* Al(CH3)2F adsorbed on Al/Rh-terminated RhAl(110): rev-vdW-DF2 nearest surface Rh distance from adsorbate Al 2.52 Å, shortest adsorbate-surface Al-Al bond length 2.76 Å, nearest surface Rh distance from adsorbate C 2.27 Å, nearest surface Al distance from adsorbate F 1.91 Å, longest Al-C bond length in the adsorbate 2.27 Å, length of the Al–F bond in the adsorbed state 1.83 Å
* Al(hfac)(CH3) adsorbed on Rh(111), hfac: hexafluoroacetylacetonate: rev-vdW-DF2 nearest surface Rh distance from adsorbate Al 2.61 Å, nearest surface Rh distance from adsorbate O 2.15 Å, nearest surface Rh distance from adsorbate C 2.14 Å, length of the Al–C bond in the adsorbed state 1.95 Å, longest Al-O bond length in the adsorbate 1.86 Å, longest O-C bond length in the adsorbate 1.40 Å